Computed values

Crystal  Case  Functional  Remark  Integrated IR absorption intensity per cell, summed over both in-plane polarisations [km/mol]
hydroxylated α-cristobalite SiO<sub>2</sub>(101) (single silanols, 4.9 OH/nm²)  band of the O-H stretch of OH bonded to Hf and Si (one mode per cell) at the reacting site after the step O-Hf(NEtMe)(OH)2* + H2O → O-Hf(OH)3* + HNEtMe (earlier: Hf(NEtMe)4 binds at O-H and loses NEtMe as HNEtMe, then H2O replaces the grafted group's NEtMe with OH, releasing HNEtMe (twice)), cell area 1.6 nm²  DFT (PBEsol)  not checked against measurements; the product may have lower forms; rough, from few k-points  180